{"compound": "Ca1 Ra1 Se2", "space_group": "#166", "method": "HSE06 hybrid DFT", "calculated energy band gap [eV]": 2.80}